Simulation summary

Calculations on Bi₂ZnBa₂ (Ibam) with PET-OMAD-S (machine-learned potential) yield a ΔE_f of -0.76 eV/atom.